Simulation summary

formula; system; method; remark; N_contacts/A for Zr(film)–Ti(electrode) [per nm²]; minimum distance between Zr in the film and Ti in the electrode [Å]; mean interfacial bond length between film Zr and electrode Ti [Å]
a shorted capacitor of tetragonal (P4mm) PbZr0.5Ti0.5O3 (001) between TiC(001) electrodes; 17 cation planes thick, ending in (Zr,Ti)O2, ordered alloy, rock-salt TiC strained to fit the film, abrupt single-domain model, at the interface that the polarization points toward; r2SCAN+rVV10; "not checked against measurements; the electrode is strained by up to 7.7%"; 12.6; 3.13; 3.13